Simulation summary

## reaction 8 AlH3(N(CH3)3)(g) + 1/2 [RuCl4]2(g) → RuAl6(s) + 2 AlHCl2(g) + 8 N(CH3)3(g) + 11 H2(g)
RPBE//rev-vdW-DF2 results
remark: this method missed its lab check, putting depositions too far uphill
electronic reaction energy: -8.70 eV
reaction free energy with each gas at 1 bar (200 °C): -16.57 eV
reaction free energy with each gas at 1 bar (300 °C): -18.09 eV
reaction free energy with each gas at 1 bar (400 °C): -19.62 eV

## W(C6H6)2(g) + 3 H2(g) → W(s) + C6H6(g) + 3 C2H4(g)
r2SCAN+rVV10//rev-vdW-DF2 results
remark: this method missed its lab check, putting depositions too far uphill
electronic reaction energy: -2.00 eV
reaction free energy with each gas at 1 bar (200 °C): -2.21 eV
reaction free energy with each gas at 1 bar (300 °C): -2.34 eV
reaction free energy with each gas at 1 bar (400 °C): -2.46 eV